Calculations on the SnS-type monolayer SnGeSe2 with Ge and Se in the upper half and Sn and Se in the lower half (with the ferroelectric distortion removed, cell fully relaxed) with r²SCAN (remark: not checked against measurements) yield a total-energy difference E − E(polar) of 158.89 meV per 4-atom cell.

Calculations on a monolayer of SnSe isostructural with SnS (at -2% strain along the zigzag axis with the other axis held, in a form that is relaxed from a start with the two planes slid opposite ways, and the metals close together between the chalcogens, on the polar form's lattice) with r²SCAN (remark: not checked against measurements) yield a total-energy difference E − E(polar) of 166.63 meV per 4-atom cell.

Calculations on the SnS-type monolayer PbGeTe2 with Ge and Te in the upper half and Pb and Te in the lower half (with the off-centring along the diagonal, lattice relaxed independently) with r²SCAN (remark: not checked against measurements) yield a total-energy difference E − E(polar) of 31.19 meV per 4-atom cell.

With r²SCAN, we obtain for the SnS-type monolayer SnSiSe2 with Si and Se in the upper half and Sn and Se in the lower half (with the off-centring along the diagonal, lattice relaxed independently) (remark: not checked against measurements; the gap closes away from the polar form, so it's sensitive to the k-mesh) a total-energy difference E − E(polar) of 131.35 meV per 4-atom cell.

With LDA, we obtain for SnGeSSe in SnS-type monolayer form, Ge and S up, Sn and Se down (with the polar displacement turned along the zigzag axis, on the polar form's lattice) (remark: not checked against measurements) a total-energy difference E − E(polar) of 128.55 meV per 4-atom cell.

With r²SCAN, we obtain for 2D SnS (monolayer, SnS prototype) (in a form that is relaxed from a start with the two planes slid opposite ways, and the metals close together between the chalcogens, on the polar form's lattice) (remark: not checked against measurements) a total-energy difference E − E(polar) of 322.27 meV per 4-atom cell.